- non-crystalline In–Ga–Zn oxide with [In]:[Ga]:[Zn] = 2:3:1, O atom (bonded to 2 In and 1 Ga; 3.83 Å from the defect) at an O vacancy holding one H (charge -1; as H on metal; the missing O was bonded to 3 In; nearest metals In at 1.8 Å, In at 2.3 Å, In at 2.5 Å, Zn at 2.9 Å and Ga at 3.0 Å): HSE06 on r2SCAN geometries (remark: such values missed their lab check; a learned potential made the glass; metals trap two of the electrons, and in HSE06 such forms are almost never as stable as charge +1) ¹⁷O NMR quadrupolar coupling parameter C_Q 5.30 MHz
- In-Ga-O in the amorphous phase (In:Ga at. ratio 3:1), O atom (bonded to 2 In and 1 Ga; 2.73 Å from the defect) at interstitial H (charge -1; as H on metal; nearest metals Ga at 1.7 Å, In at 2.3 Å, Ga at 2.9 Å, Ga at 3.2 Å and In at 3.3 Å): r²SCAN (remark: such values missed their lab check; a learned potential made the glass; usually not the lowest form at this charge) ¹⁷O NMR quadrupolar coupling parameter C_Q 5.20 MHz, η (EFG) 0.42
- In-Ga-O in the amorphous phase (In:Ga at. ratio 1:5), O atom (bonded to 3 Ga at 1.82 to 1.94 Å), defect-free, quenched sample 4: HSE06 on r2SCAN geometries (remark: such values missed their lab check; a learned potential made the glass) ¹⁷O NMR quadrupolar coupling parameter C_Q 4.44 MHz
- non-crystalline In–Ga–Zn oxide with [In]:[Ga]:[Zn] = 4:1:1, O atom (bonded to 4 In at 2.08 to 2.39 Å), defect-free, quenched sample 6: HSE06 on r2SCAN geometries (remark: such values missed their lab check; a learned potential made the glass; the sign means little, as η is near 1) ¹⁷O NMR quadrupolar coupling parameter C_Q -3.33 MHz
- Ga-Zn-O in the amorphous phase (Ga:Zn at. ratio 5:1), O atom (bonded to 3 Ga at 1.82 to 1.97 Å), defect-free, quenched sample 4: r²SCAN (remark: such values missed their lab check; a learned potential made the glass) ¹⁷O NMR quadrupolar coupling parameter C_Q 4.78 MHz, η (EFG) 0.75
- amorphous Ga-Zn oxide (Ga:Zn = 1:2), O atom (bonded to 1 Ga and 3 Zn; 3.79 Å from the defect) at an O vacancy holding two H (charge 0; as two H on metals; the missing O was bonded to 1 Ga and 3 Zn; nearest metals Zn at 2.0 Å, Ga at 2.2 Å, Zn at 2.3 Å, Zn at 2.3 Å and Ga at 3.3 Å): LAK on r2SCAN geometries (remark: such values missed their lab check; a learned potential made the glass) ¹⁷O NMR quadrupolar coupling parameter C_Q -2.58 MHz
- amorphous InGaZnO4, O atom (bonded to 2 In and 1 Zn; 2.97 Å from the defect) at an O vacancy holding one H (charge -1; as H on metal; the missing O was bonded to 1 In, 2 Ga and 1 Zn; nearest metals Zn at 1.9 Å, Ga at 1.9 Å, In at 2.5 Å, Ga at 2.9 Å and Ga at 3.1 Å): r²SCAN (remark: such values missed their lab check; a learned potential made the glass; it may ionize in a larger cell; metals trap two of the electrons, and in HSE06 such forms are almost never as stable as charge +1; includes a lasting rearrangement of the glass) ¹⁷O NMR quadrupolar coupling parameter C_Q 4.98 MHz, η (EFG) 0.41
- In-Ga-O in the amorphous phase (In:Ga at. ratio 2:1), O atom (bonded to 1 In and 2 Ga; 3.22 Å from the defect) at an O vacancy holding one H (charge +1; as H on metal; the missing O was bonded to 2 In and 1 Ga; nearest metals Ga at 1.9 Å, In at 2.1 Å, In at 2.4 Å, Ga at 3.0 Å and In at 3.1 Å): HSE06 on r2SCAN geometries (remark: such values missed their lab check; a learned potential made the glass) ¹⁷O NMR quadrupolar coupling parameter C_Q 4.90 MHz
- In-Ga-O in the amorphous phase (In:Ga at. ratio 1:2), O atom (bonded to 2 In and 2 Ga; 3.95 Å from the defect) at an O vacancy (charge 0; the missing O was bonded to 2 In and 2 Ga; nearest metals In at 1.8 Å, Ga at 2.1 Å, Ga at 2.1 Å, In at 2.6 Å and Ga at 3.3 Å): LAK on r2SCAN geometries (remark: such values missed their lab check; a learned potential made the glass) ¹⁷O NMR quadrupolar coupling parameter C_Q -1.59 MHz
- non-crystalline In–Ga–Zn oxide with [In]:[Ga]:[Zn] = 3:2:1, O atom (bonded to 4 In; 3.00 Å from the defect) at an O vacancy holding one H (charge +1; as H on metal; the missing O was bonded to 3 In and 1 Ga; nearest metals In at 2.1 Å, In at 2.3 Å, In at 2.3 Å, Ga at 2.4 Å and Ga at 3.7 Å): r²SCAN (remark: such values missed their lab check; a learned potential made the glass) ¹⁷O NMR quadrupolar coupling parameter C_Q -1.66 MHz, η (EFG) 0.48
- non-crystalline In–Ga–Zn oxide with [In]:[Ga]:[Zn] = 2:1:3, O atom (bonded to 2 In, 1 Ga and 1 Zn; to 1 In, 1 Ga and 1 Zn without the defect; 3.96 Å from the defect) at an O vacancy with one H 2.2 Å away (charge -1; as H on metal; the missing O was bonded to 1 Ga and 2 Zn; the metals nearest to the vacant site are In at 1.6 Å, In at 1.8 Å, Ga at 2.5 Å, Zn at 2.6 Å and Zn at 3.2 Å): LAK on r2SCAN geometries (remark: such values missed their lab check; a learned potential made the glass; the structure isn't a minimum in HSE06; metals trap two of the electrons, and in HSE06 such forms are almost never as stable as charge +1; includes a lasting rearrangement of the glass) ¹⁷O NMR quadrupolar coupling parameter C_Q 3.03 MHz
- Ga-Zn-O in the amorphous phase (Ga:Zn at. ratio 2:1), O atom (bonded to 2 Ga and 2 Zn; to 2 Ga and 1 Zn without the defect; 2.64 Å from the defect) at interstitial H (charge -1; as H on metal; nearest metals Ga at 1.6 Å, Ga at 2.5 Å, Zn at 2.6 Å, Ga at 2.9 Å and Ga at 3.1 Å): LAK on r2SCAN geometries (remark: such values missed their lab check; a learned potential made the glass; usually not the lowest form at this charge) ¹⁷O NMR quadrupolar coupling parameter C_Q 3.32 MHz
- amorphous In-Ga-Zn oxide (In:Ga:Zn = 1:2:1), O atom (bonded to 4 In; 2.77 Å from the defect) at an O vacancy holding two H (charge 0; as two H on metals; the missing O was bonded to 2 In, 1 Ga and 1 Zn; nearest metals Zn at 2.1 Å, In at 2.2 Å, Ga at 2.3 Å, In at 2.4 Å and In at 3.3 Å): HSE06 on r2SCAN geometries (remark: such values missed their lab check; a learned potential made the glass) ¹⁷O NMR quadrupolar coupling parameter C_Q -2.08 MHz
- amorphous In-Zn oxide (In:Zn = 5:1), O atom (bonded to 2 In and 1 Zn; 2.89 Å from the defect) at an O vacancy holding one H (charge -1; as H on metal; the missing O was bonded to 3 In; nearest metals In at 1.8 Å, In at 2.1 Å, In at 2.4 Å, In at 3.4 Å and In at 3.6 Å): r²SCAN (remark: such values missed their lab check; a learned potential made the glass; it may ionize in a larger cell; metals trap two of the electrons, and in HSE06 such forms are almost never as stable as charge +1) ¹⁷O NMR quadrupolar coupling parameter C_Q 4.80 MHz, η (EFG) 0.28
- Ga-Zn-O in the amorphous phase (Ga:Zn at. ratio 1:1), O atom (neighbours Ga at 1.94 Å (which has 4 O), Zn at 2.01 Å (4 O), Zn at 2.04 Å (4 O), Ga at 2.14 Å (4 O); 2.61 Å from the defect) at an O vacancy (charge 0; the missing O was bonded to 3 Ga; nearest metals Ga at 1.6 Å, Ga at 1.7 Å, Ga at 2.4 Å, Zn at 3.0 Å and Zn at 3.4 Å): HSE06 on r2SCAN geometries (remark: such values missed their lab check; a learned potential made the glass) ¹⁷O NMR quadrupolar coupling parameter C_Q 1.57 MHz, η (EFG) 0.30
- a-Ga2O3, O atom (bonded to 3 Ga at 1.84 to 2.13 Å) (the lower in coupling of 2 such), defect-free, quenched sample 7: HSE06 on r2SCAN geometries (remark: such values missed their lab check; a learned potential made the glass; the sign means little, as η is near 1) ¹⁷O NMR quadrupolar coupling parameter C_Q -5.31 MHz
- non-crystalline In–Ga–Zn oxide with [In]:[Ga]:[Zn] = 1:1:2, O atom (bonded to 2 In and 1 Zn; 3.42 Å from the defect) at an O vacancy (charge 0; the missing O was bonded to 2 In and 2 Zn; nearest metals Zn at 1.6 Å, In at 1.9 Å, In at 2.4 Å, Zn at 2.6 Å and Ga at 3.3 Å): LAK on r2SCAN geometries (remark: such values missed their lab check; a learned potential made the glass) ¹⁷O NMR quadrupolar coupling parameter C_Q 3.56 MHz
- non-crystalline In–Ga–Zn oxide with [In]:[Ga]:[Zn] = 1:3:2, O atom (bonded to 2 Ga and 1 Zn; 2.87 Å from the defect) at an O vacancy holding two H (charge 0; as two H on metals; the missing O was bonded to 2 Ga and 2 Zn; nearest metals Zn at 1.9 Å, Ga at 2.0 Å, Ga at 2.1 Å, Zn at 2.4 Å and Zn at 3.4 Å): r²SCAN (remark: such values missed their lab check; a learned potential made the glass) ¹⁷O NMR quadrupolar coupling parameter C_Q 4.57 MHz, η (EFG) 0.46
- In-Zn-O in the amorphous phase (In:Zn at. ratio 2:1), O atom (bonded to 2 In and 1 Zn at 1.98 to 2.27 Å), defect-free, quenched sample 3: HSE06 on r2SCAN geometries (remark: such values missed their lab check; a learned potential made the glass) ¹⁷O NMR quadrupolar coupling parameter C_Q 2.12 MHz
- non-crystalline In–Ga–Zn oxide with [In]:[Ga]:[Zn] = 1:4:1, O atom (bonded to 1 In and 2 Ga; 2.98 Å from the defect) at interstitial H (charge -1; as a hydroxyl; nearest metals Zn at 2.3 Å, Ga at 2.3 Å, In at 2.5 Å, Ga at 2.8 Å and Ga at 3.0 Å): LAK on r2SCAN geometries (remark: such values missed their lab check; a learned potential made the glass; metals trap two of the electrons, and in HSE06 such forms are almost never as stable as charge +1) ¹⁷O NMR quadrupolar coupling parameter C_Q 4.60 MHz
- In-Ga-O in the amorphous phase (In:Ga at. ratio 1:1), O atom (bonded to 3 In and 1 Ga at 2.09 to 2.51 Å), defect-free, quenched sample 8: r²SCAN (remark: such values missed their lab check; a learned potential made the glass) ¹⁷O NMR quadrupolar coupling parameter C_Q -3.62 MHz, η (EFG) 0.24
- non-crystalline In–Ga–Zn oxide with [In]:[Ga]:[Zn] = 3:1:1, O atom (bonded to 2 In and 1 Ga; 3.52 Å from the defect) at interstitial H (charge -1; as a hydroxyl; nearest metals Zn at 2.3 Å, In at 2.4 Å, In at 2.5 Å, In at 3.0 Å and In at 3.2 Å): r²SCAN (remark: such values missed their lab check; a learned potential made the glass; it may ionize in a larger cell; metals trap two of the electrons, and in HSE06 such forms are almost never as stable as charge +1) ¹⁷O NMR quadrupolar coupling parameter C_Q 4.67 MHz, η (EFG) 0.57